crystal, case, method, remark, sulfur vibrational wavenumber in the fixed host (lowest of three modes) [cm-1], frozen-host S vibrational frequency ν2 (second of three in ascending order) [cm-1], "S vibrational frequency (frozen host, highest of three modes) [cm-1]"
one sulfur atom introduced into the amorphous Ti42Si8N50 structure, "in one cell, at the highest saddle of the easiest endless path, with nearby atoms Ti 2.36, Ti 2.54, N 2.55, Ti 2.56, N 2.64, Ti 2.67, Ti 2.74, Ti 2.98 Å away", r2SCAN, "a learned potential made the glass; no mode is imaginary here, as the unstable one also moves the host", 234, 260, 380
one sulfur atom introduced into the amorphous Ta4N5 structure, "in one cell, at the most stable site, with nearby atoms Ta 2.45, Ta 2.47, Ta 2.53, Ta 2.54, Ta 2.62, N 2.77 Å away", r2SCAN, "a most stable site has a host atom moved to another place, and a lower one may have been missed; a learned potential made the glass", 290, 330, 407